[HSE06] CaRb2Br4 (No. 12): shortest distance between two atoms = 2.871 Å
[HSE06] Ga5NPAs3 (No. 8): shortest distance between two atoms = 1.972 Å